Computed values

| formula | symmetry | case | method | calculated energy band gap [eV] | observed |
|---|---|---|---|---|---|
| LaAlS3 | Pm-3m | - | hybrid DFT (HSE06) | 0.51 | - |
| IrGeTe₄ | P2/m | on the lattice of IrSnTe4 | OFR2 | 0.00 | - |
| zinc-blende SiC | - | +2% biaxial strain in the (111) plane, other dimensions held | PBE0 | 2.96 | unstrained SiC (β (cubic, diamond-type), F-43m): band gap 2.2 eV |
| GeSb₂Te₄ | R3̄m | - | LDA (VWN) | 0.00 | - |
| K3Ag3SbAs | R3m | - | SOGGA11 | 1.35 | - |
| K2TlAs | Amm2 | - | hybrid DFT (HSE06) | 0.38 | - |
| Hf3Ru4Ge4 | Immm | on the lattice of Hf3Ni4Ge4 | DFT (r2SCAN) | 0.00 | - |
| Li₂Pt₂La₄In₇Mg | P1 | -1% biaxial strain in the (001) plane | hybrid DFT (HSE06) | 0.00 | - |
| Mg2Pt9Ir | P4/mmm | - | HISS | 0.00 | - |
| Sn₂Pb₂HgTe₅ | R3m | - | TM | 0.00 | - |
| Al₃CoY₃Si₂ | P6̄2m | +4.5% shear strain between [0001] and [1-100] | hybrid DFT (HSE06) | 0.00 | - |
| MgAuSb | F-43m | +1% biaxial strain in the (001) plane | DFT (r2SCAN) | 0.00 | - |
| Zr2PdMn3Al2 | P3m1 | no spin | MS0 | 0.00 | - |
| GaAu₄Y | Cmmm | - | hybrid DFT (HSE06) | 0.00 | - |
| MgSnO3 | P4mm | on the lattice of MgTiO3 | GW (G₀W₀@PBE) | 3.16 | MgSnO3 (phase not stated): optical gap 3.38 eV (film, direct allowed, spray-deposited from 1:1 Mg:Sn solution, annealed at 500 C, Tauc plot) |
| MoNbSe₄ | Amm2 | - | HSE06+D3(BJ) | 0.00 | - |
| GaInCo₂Ir₂Hf₂ | P4̄m2 | P-4m2 order with 100% unlike pairs | PBEsol+DMFT | 0.00 | - |
| BaTl2MoWO8 | R3m | - | hybrid DFT (HSE06) | 5.10 | - |
| HF | Fm3̄m | at 1.5 GPa | r2SCAN+rVV10 | 3.75 | - |
| SnPt3Te8 | P-3m1 | - | DFT-PBEsol | 0.00 | - |
| Mg2Cd4Se2S3Te | Cm | +5.4% shear strain between [100] and [010] | evGW@r2SCAN | 2.39 | - |
| Cd₂PdY₃ | P3̄m1 | - | DFT-PBEsol | 0.00 | - |
| WAs2 | Cmc21 | -1% uniaxial strain along [001] | hybrid DFT (HSE06) | 0.00 | - |
| GaCoMnTi | F4̄3m | -0.8% biaxial strain in the (001) plane | AM05 | 0.00 | - |